Simulation summary

Calculations on Au2Ti (#63) with mBEEF yield a magnetic moment per atom of 0.37 μ_B/atom. Calculations on Mn2C (I4/mcm) with GGA-PBEsol yield a magnetic moment per atom of 0.19 μ_B/atom. Calculations on Zn2VSe2S2 (#5) (superlattice with 1/1 periodicity) with WC yield a magnetic moment per atom of 0.14 μ_B/atom. With TPSS, we obtain for ZrNbFe (#123) (superlattice with 1/1 periodicity) a magnetic moment per atom of 0.26 μ_B/atom. Calculations on W2CoNi (#139) with HSE yield a magnetic moment per atom of 0.28 μ_B/atom. With LDA, we obtain for Ta3Fe2 (#139) a magnetic moment per atom of 0.60 μ_B/atom. With PBE0-1/3, we obtain for VSnO4 (#65) (superlattice with 1/1 periodicity) a magnetic moment per atom of 0.17 μ_B/atom. Calculations on CsMnBr3 (cesium manganese bromide) (#194) with GGA-PBEsol (remark: not the ground state) yield a magnetic moment per atom of 1.00 μ_B/atom. With HSE, we obtain for a two-dimensional crystal of Mn2Ga2Se5 (bilayer, 0° twist, Se over deeper-lying Se) a magnetic moment per atom of 1.11 μ_B/atom. With HSE, we obtain for CoAg2NiAl4 (#47) a magnetic moment per atom of 0.13 μ_B/atom. Calculations on EuLiTeF (#129) with GGA-PBEsol yield a magnetic moment per atom of 1.75 μ_B/atom. Calculations on FeCo2Pt2Pd3 (#129) (superlattice with 2/2 periodicity) with r²SCAN yield a magnetic moment per atom of 1.06 μ_B/atom.